The point defect Cᵢ⁰ in MgB₂C₂ (Pnnm) (60-atom host supercell, chemical potentials taken from the elemental phases) was studied in DFT-LDA (remark: doubtful: it includes the strain energy of another functional's geometry), where its defect formation energy equals 4.23 eV. Within DFT (PBEsol), CdZn₃Se₂Te₂(010) surface (Cm) (slab thickness = 6.3 Å) is found to have a conduction band minimum below the vacuum level of 3.66 eV. Within HSE06 hybrid DFT, the point defect Cdᵢ⁰ in Ra₂CdBi₂ (Ibam) (supercell of 30 atoms) is found to have a calculated gap between the highest occupied and lowest unoccupied levels of 0.000 eV. As substituting for Sn in ilmenite-type ZnSnO3 (R-3) (1 in 8) was studied in PET-OMat-S (machine-learned potential), where its substitution energy E_sub equals 1.80 eV. The point defect As_Sb in Ti₅CuSb₃ (P6₃/mcm) (sublattice concentration 1/12) was studied in PBEsol+DMFT, where its largest local d moment surviving at long times in the paramagnet equals 0.198 Bohr magnetons and its highest instantaneous on-site magnetic moment of the d electrons equals 1.695 Bohr magnetons. A neutral Al vacancy (next to 2 Ag, 4 Al, 1 Co and 3 Ru) in Ru3CoAgAl5 (Cm) (30-atom cell, from the pure elements) was studied in r2SCAN meta-GGA, where its defect formation energy equals 1.85 eV. Sc₄S₅Se (C2/m) was studied in r2SCAN meta-GGA (remark: doubtful), where its electron band mass equals 0.41 m0. Cs₃F₂Cl(101̄0) surface (P3̄m1) (slab thickness = 3.8 Å) was studied in HSE06 hybrid DFT, where its surface energy σ equals 0.19 J/m². Within HSE06 hybrid DFT, Ba₄Zn₂BiSb₃ (Cm) is found to have a mixing enthalpy with respect to Cmc21 Ba₂ZnBi₂ and Cmc21 Ba₂ZnSb₂ of 0.050 meV/atom. Within PBEsol+D3, Hg₂SiGeO₆ (R3̄) is found to have a mean atomic volume of 10.1 Å³/atom. Within HSE06 hybrid DFT, the point defect Cu_Rh (14-fold site) in Rh₃NiAl₄ (P4/mmm) (sublattice concentration 1/12) is found to have a D(E) averaged from about 0.4 eV below to about 0.4 eV above EF of 0.242 states/eV per atom. AgHS(110) surface (Ama2) (slab thickness = 10.8 Å) was studied in TPSS, where its conduction band minimum below the vacuum level equals 3.65 eV. The point defect Oᵢ⁰ in BaSrGeO₄ (P2₁/m) (supercell of 28 atoms) was studied in HSE06 hybrid DFT, where its calculated widest band gap in the vicinity of the Fermi level equals 5.097 eV and its calculated gap between the highest occupied and lowest unoccupied levels equals 5.097 eV. Within HSE12s, Fe₂PtPdNi₂(101) surface (P4/mmm) (slab thickness = 10.2 Å) (remark: doubtful: the run may have ended in a false, metastable or unconverged electronic or spin state) is found to have a net magnetization of 1.54 μ_B/atom. Within r²SCAN+D3(BJ)-ATM, MgY2Cd4 (C2/m) is found to have a formation energy of -0.31 eV per atom. The point defect Va_Ti⁰ (site 2 of 4) in Ti₄V₂C₃N₃ (P4mm) (48-atom host supercell, chemical potentials taken from the elemental phases) was studied in r2SCAN meta-GGA, where its defect formation energy equals 6.36 eV.